First-principles data

Q: What does ωB97X-D3(BJ) give for the product complex of the gas-phase silylation MoH2(EtCp)2 + SiH4 → MoH2(EtCp)(SiH3) + EtCpH (singlet; EtCpH: 1-ethylcyclopentadiene)?
A: The Mo-C distance (bond that the reaction breaks) is 2.20 Å, the Mo-C Mayer bond order (bond that the reaction breaks) is 2.52, the H-Si distance (bond that the reaction breaks) is 2.99 Å, the H-Si Mayer bond order (bond that the reaction breaks) is 0.00, the Mo-Si distance (bond that the reaction forms) is 2.47 Å and the Mo-Si Mayer bond order (bond that the reaction forms) is 0.81.